Crystal, Functional, Remark, Result
monoclinic ZrO2 (11-1)/cubic K2PtCl6 (100) interface, r2SCAN+rVV10, -, work of separation 0.48 J m-2; shortest interfacial contact distance 2.51 Å; interface dipole Δ 2.02 eV
Re (0001)/BaO-terminated BaSnO3 (001), r2SCAN+rVV10, the interface didn't stay intact; this method failed a lab check: a work of adhesion's change between two substrates, work of separation 0.85 J m-2; metal–substrate work of adhesion Wa (not exceeding 2σ_metal) 0.85 J m-2; contact angle 137 deg
Ag(111) on WSi-ended W5Si3(110) (W5Si3 structure), r2SCAN+rVV10, -, work of separation 2.74 J m-2; metal–substrate work of adhesion Wa (not exceeding 2σ_metal) 2.48 J m-2; contact angle 0 deg; interfacial spacing d 2.08 Å
Co(0001) on BeAl2O4(100) (olivine structure), r2SCAN+rVV10, this method failed a lab check: a work of adhesion's change between two substrates, work of separation 1.73 J m-2; metal–substrate work of adhesion Wa (not exceeding 2σ_metal) 1.73 J m-2; contact angle 109 deg
cubic VN (100)/orthorhombic AgCuS (010) interface, r2SCAN+rVV10, this method failed a lab check: work of separation, work of separation 0.75 J m-2
trigonal Si3N4 (10-10)/orthorhombic CaZrO3 (100) interface, r2SCAN+rVV10, -, work of separation 3.90 J m-2; shortest interfacial contact distance 1.63 Å; interface dipole Δ 3.88 eV
orthorhombic PbBr2 (100)/orthorhombic Ca2Si (100) interface, r2SCAN+rVV10, -, work of separation 1.15 J m-2; shortest interfacial contact distance 2.82 Å; interface dipole Δ 2.59 eV
P63mc MoN(11-20) on P63/mmc Sm(0001), r2SCAN+rVV10, -, work of separation 3.82 J m-2; shortest interfacial contact distance 2.26 Å; contact potential 0.97 eV
C2/m Zn2V2O7(111) on R3c LiNbO3(11-20), r2SCAN+rVV10, -, work of separation 1.59 J m-2; shortest interfacial contact distance 1.91 Å; interface dipole Δ 0.47 eV
Pb (001)/CaMoO4 (112), r2SCAN+rVV10, this method failed a lab check: a work of adhesion's change between two substrates, work of separation 0.36 J m-2; metal–substrate work of adhesion Wa (not exceeding 2σ_metal) 0.36 J m-2; contact angle 103 deg
bilayer NbS2Br2, r2SCAN+rVV10, -, work of separation 0.22 J m-2; interlayer shear stiffness 10.4 GPa/nm; interlayer gap between outermost atomic planes 2.479 Å
P63/mmc C(0001) on R-3 CrCl3(0001), r2SCAN+rVV10, this method failed a lab check: work of separation, work of separation 0.29 J m-2
hexagonal Re (10-10)/orthorhombic Bi2SiO5 (110) interface, r2SCAN+rVV10, this method failed a lab check: work of separation, work of separation 1.85 J m-2
rhombohedral GeSb2Te4 (0001)/trigonal Ho2O2Se (0001) interface, r2SCAN+rVV10, -, work of separation 0.34 J m-2; shortest interfacial contact distance 3.21 Å; interface dipole Δ -0.05 eV
hexagonal WN (0001)/trigonal Mg3Nb6O11 (11-20) interface, r2SCAN+rVV10, this method failed a lab check: work of separation, work of separation 2.52 J m-2
cubic BeSe (110)/cubic HfO2 (110) interface, r2SCAN+rVV10, -, work of separation 1.75 J m-2; shortest interfacial contact distance 1.59 Å; interface dipole Δ 2.98 eV
wurtz-stannite Cu2HgSiS4 (010)/rhombohedral GeSb2Te4 (0001) interface, r2SCAN+rVV10, -, work of separation 0.27 J m-2; shortest interfacial contact distance 3.51 Å; interface dipole Δ 0.07 eV
face-centered cubic Ag (100)/CsCl-type NdCd (100) interface, r2SCAN+rVV10, -, work of separation 2.11 J m-2; shortest interfacial contact distance 2.82 Å; contact potential 1.40 eV
α2-Ti3Al (0001)/α-SnWO4 (010) interface, r2SCAN+rVV10, this method failed a lab check: work of separation, work of separation 1.74 J m-2
trigonal Te (10-10)/rhombohedral RbSmSe2 (10-14) interface, r2SCAN+rVV10, -, work of separation 0.37 J m-2; shortest interfacial contact distance 3.01 Å; interface dipole Δ 0.74 eV
δ-Ni2Si (001)/monoclinic TaSb2 (20-1) interface, r2SCAN+rVV10, -, work of separation 2.29 J m-2; shortest interfacial contact distance 2.43 Å; contact potential -0.30 eV
tetragonal TeO2 (101)/palmierite-type Ba3V2O8 (0001) interface, r2SCAN+rVV10, -, work of separation 0.56 J m-2; shortest interfacial contact distance 2.03 Å; interface dipole Δ 1.76 eV
I4/mmm WSi2(001) on P6/mmm MgB2(10-11), r2SCAN+rVV10, -, work of separation 2.96 J m-2; shortest interfacial contact distance 2.02 Å; contact potential 1.07 eV
hexagonal Zr (10-10)/β-Ta2N (10-10) interface, r2SCAN+rVV10, -, work of separation 4.72 J m-2; shortest interfacial contact distance 2.14 Å; contact potential -0.34 eV